When Hf₂ON₂ (112) (space group #139) (outermost layer Hf, subsurface ON₂, from the bulk band edges) is calculated with r²SCAN, the electron affinity χ is 0.46 eV. When orthorhombic YF₃ (101) (outermost layer F, subsurface F, from the bulk band edges) is calculated with r²SCAN, the electron affinity χ is 1.05 eV. When La₃AsO₃ (001) (space group #12) (outermost layer O, subsurface La, from the bulk band edges) is calculated with r²SCAN, the electron affinity χ is 1.21 eV. We ran r2SCAN+U on Co₂B₂O₅ (011̄) (space group #2) (outermost layer O, subsurface Co, from the bulk band edges) and found that its electron affinity χ is 3.08 eV. We ran HSE on the (110) surface of MgIn2S4 (space group Fd-3m) (ending in half a plane of S over half a plane of In, half a plane of S and MgInS2, from the bulk band edges) and found that its electron affinity χ is 4.48 eV. We ran r²SCAN on CdCu₂SiSe₂S₂ (201) (space group #5) (outermost layer Cu, subsurface Se, from the bulk band edges) and found that its electron affinity χ is 4.09 eV. When the (010) surface of Sr3PdIrO6 (space group C2/c) (ending in Sr2O2 over Sr, from the bulk band edges) is calculated with HSE, the electron affinity χ is 1.76 eV. We ran r²SCAN on monoclinic PrAl₃B₄O₁₂ (111̄) (outermost layer 2 O, subsurface O, Al, O and B₃O₂, from the bulk band edges) (remark: 4f levels left out) and found that its electron affinity χ is 1.85 eV. As measured, CeO2 (Fm-3m) has an electron affinity of 4 eV (from conduction band minimum versus vacuum). When the (110) surface of ceria (CeO2) (space group Fm-3m) (ending in half a plane of CeO2 over CeO2, from the bulk band edges) is calculated with r²SCAN, the electron affinity χ is 3.70 eV. We ran r²SCAN on minrecordite CaZnC₂O₆ (101̄4) (outermost layer O, subsurface O and C, from the bulk band edges) and found that its electron affinity χ is 1.97 eV. We ran r²SCAN on the (211) surface of NaYTiO4 (space group Pbcm) (ending in O (out of Na2O) over 2 Na (out of Na2O) and 2 O, from the bulk band edges) and found that its electron affinity χ is 3.10 eV. When RhCuSiS₄ (011) (space group #74) (outermost layer half a plane of Rh, subsurface Cu, from the bulk band edges) is calculated with HSE, the electron affinity χ is 3.28 eV.